Na2Pt (P6/mmm) / PBE / formation energy from the elements: -0.13 eV atom⁻¹
CsPF6 (R-3) / HSE06 / calculated bandgap energy: 10.01 eV